First-principles data

[r²SCAN] an O vacancy in amorphous Ga-Sn-Zn oxide (Ga:Sn:Zn = 1:2:4), 12 sampled sites that can trap electrons, Fermi level at the conduction band minimum (remark: a learned potential made the glass; not checked against measurements): sites stable in the 0 charge state, as a share of all sites = 50 %, sites stable in the +2 charge state, as a share of all sites = 50 %